Computed values

When C6H6N2O2S (P-1) is calculated with SG4, the mean electron effective mass is 2.54 m_e. We ran PBE0 on ordered ZnS0.6Se0.4 (Cm) and found that its theoretical smallest direct gap is 3.560 eV. When Zr2PdCu3Al2 (P3m1) is calculated with DFT-PBEsol, the density of states within about 0.2 eV of the Fermi level is 0.414 states/eV per atom. We ran LDA (VWN) on GaCu2PdSc4 (R-3m) ((11-20)-plane biaxial strain: +1%) and found that its density of states within about 0.2 eV of the Fermi level is 0.778 states/eV per atom.